Crystal, Space group, System, Method, Remark, Result
beta-Ga2O3, C2/m, "vacancy of O next to interstitial H, on the O site with 4 Ga neighbours at a mean 2.01 Å, net spin 0 μB at charge +3 and 1 μB at charge +2, in a metastable form at charge +2", DD-r²SCAN, one charge is never the lowest (negative U); the pair isn't bound at some charges; the host also self-traps holes; such values missed their lab check, "vertical PL energy, valence band hole captured by the defect at q = +2 3.06 eV"
monoclinic HfO2, P21/c, "Br_O, O site in a shell of 3 Hf, mean radius 2.08 Å, charge states +2 and +1 with net moments of 1 μB and 0 μB respectively", HSE06, it has rearranged away from the named sites; one charge is never the lowest (negative U); such energies were too low in their lab check, vertical emission energy for radiative electron capture at charge state +2 3.62 eV
β-Si3N4, P63/m, "interstitial Ir, net spin 1 μB at charge -2 and 0 μB at charge -3, in a metastable form at charge -3", DD-r²SCAN, one charge is never the lowest (negative U); such values missed their lab check, "vertical emission energy for radiative electron capture at charge state -2 1.09 eV; vertical optical transition energy for electron ionization at q = -3 2.55 eV; vertical PL energy, valence band hole captured by the defect at q = -3 4.40 eV; vertical hole photoionization energy of the defect in charge state -2 5.86 eV"
m-ZrO2, -, "Al_Zr, total spin moment of 1 μB in the 0 charge state and 0 μB in the -1 charge state", DD-r²SCAN, the same atoms are lower as another defect; such values missed their lab check, vertical emission energy for radiative electron capture at charge state 0 3.14 eV
diamond-cubic Ge, Fd-3m, "Ag on Ge's site, net spin 1 μB at charge 0 and 2 μB at charge -1", DD-r²SCAN, the spin is unsure; such values missed their lab check, "vertical emission energy for radiative electron capture at charge state 0 0.41 eV; vertical optical transition energy for electron ionization at q = -1 0.51 eV; vertical PL energy, valence band hole captured by the defect at q = -1 0.20 eV; vertical hole photoionization energy of the defect in charge state 0 0.29 eV"
wurtzite GaN, P63mc, "interstitial Ni, net spin 1 μB at charge +1 and 0 μB at charge 0", DD-r²SCAN, such values missed their lab check, "vertical emission energy for radiative electron capture at charge state +1 0.25 eV; vertical optical transition energy for electron ionization at q = 0 1.94 eV; vertical PL energy, valence band hole captured by the defect at q = 0 1.75 eV; vertical hole photoionization energy of the defect in charge state +1 3.44 eV"
4H-SiC, -, "Ir_i, total spin moment of 0 μB in the +3 charge state and 1 μB in the +2 charge state", HSE06, one charge is never the lowest (negative U); such energies were too low in their lab check, "vertical emission energy for radiative electron capture at charge state +3 1.50 eV; vertical optical transition energy for electron ionization at q = +2 2.36 eV; vertical PL energy, valence band hole captured by the defect at q = +2 0.78 eV; vertical hole photoionization energy of the defect in charge state +3 1.64 eV"
hexagonal La2O3, P-3m1, "vacancy of O, on the O site with 6 La neighbours at a mean 2.73 Å, net spin 0 μB at charge +2 and 1 μB at charge +1, in a metastable form at charge +2", r2SCAN, such energies were too low in their lab check, vertical emission energy for radiative electron capture at charge state +2 0.91 eV; vertical optical transition energy for electron ionization at q = +1 2.64 eV
α-Al2O3, -, "P_Al, total spin moment of 1 μB in the +1 charge state and 0 μB in the 0 charge state", HSE06, one charge is never the lowest (negative U); such energies were too low in their lab check, "vertical emission energy for radiative electron capture at charge state +1 1.88 eV; vertical optical transition energy for electron ionization at q = 0 5.42 eV; vertical PL energy, valence band hole captured by the defect at q = 0 2.70 eV; vertical hole photoionization energy of the defect in charge state +1 6.24 eV"
alpha-quartz SiO2, P3221, "Cd on Si's site, net spin 1 μB at charge +1 and 0 μB at charge 0", HISS, it has rearranged away from the named sites; the same atoms are lower as another defect; such values missed their lab check, "vertical emission energy for radiative electron capture at charge state +1 5.21 eV; vertical optical transition energy for electron ionization at q = 0 8.45 eV; vertical PL energy, valence band hole captured by the defect at q = 0 0.53 eV; vertical hole photoionization energy of the defect in charge state +1 3.76 eV"
c-In2O3, -, "Cu_In, In site, CN = 6 (O), d_avg = 2.18 Å, M = 2 μB (q = 0), 1 μB (q = -1), metastable at q = -1", HISS, such values missed their lab check, vertical emission energy for radiative electron capture at charge state 0 0.64 eV; vertical optical transition energy for electron ionization at q = -1 2.78 eV
Si, -, "Pt_Si–Ga_Si complex, total spin moment of 1 μB in the 0 charge state and 0 μB in the -1 charge state", HISS, the spin is unsure; such values missed their lab check, "vertical emission energy for radiative electron capture at charge state 0 0.31 eV; vertical optical transition energy for electron ionization at q = -1 0.71 eV; vertical PL energy, valence band hole captured by the defect at q = -1 0.71 eV; vertical hole photoionization energy of the defect in charge state 0 1.11 eV"